Computed values

optB88-vdW run on Al1 In1 P1 Sb1 [Pmm2], ε_[100] = +1.5%, uniaxial finished: calculated E_g^dir = 0.258 eV
PBE run on BeO [F-43m] finished: ΔE_f = -2.7 eV/atom [experiment: BeO (bromellite, P63mc): formation enthalpy -608.35 kJ/mol (298.15 K)]
r2SCAN+D3(BJ) run on B7 N8 Sc1 [Imm2] finished: ρ_calc = 2.494 g/cc, avg. NN distance r_NN = 1.493 Å, cell parameter a = 2.598 Å, b-axis length = 25.57 Å, lattice parameter c = 4.665 Å, average of the 3 shortest interatomic distances from the Sc site = 1.738 Å
LDA run on WMoO6 [P21/m], +1.5% biaxial strain in the (001) plane finished: directionally averaged hole effective mass (harmonic mean) = 1.708 mₑ
PET-OMAD-S (machine-learned potential) run on Cu1 Ti2 W3 [C2], at 3 gigapascals finished: volume = 15 Å^3/atom
optB88-vdW run on Tl2BC2 [I4/mmm] finished: density of states within about 0.2 eV of the Fermi energy = 0.289 states/eV per atom
r²SCAN run on Co2 Ni2 Pd1 Pt3 [P4mm] finished: magnetic moment = 0.9 μB per atom
r²SCAN run on FeB3N4 [P-6m2], at 1.5 GPa finished: calculated E_g = 0.0 eV
LDA run on Au1 Bi1 K5 P1 [P63mc] finished: average electron effective mass = 0.21 mₑ
r²SCAN run on Hf1 N1 Ta1 [Pmn21], Pmn21 atomic arrangement with 50% mixed pairs finished: density of states within about 0.4 eV of the Fermi energy = 0.263 states/eV per atom, relative energy vs. the Pm ordering with 50% heteroatomic pairs = -18.76 meV atom⁻¹
PBE run on CoVO4 [Cmmm] finished: density of states within about 0.2 eV of the Fermi energy = 0.519 states/eV per atom
PBEsol run on S1 Se1 Ti1 [Cm] finished: cell parameter a = 11.95 Å, b-axis length = 6.957 Å, lattice parameter c = 6.958 Å, ρ_calc = 4.434 g/cc, avg. NN distance r_NN = 2.429 Å, lattice parameter β (conventional cell) = 124.6 deg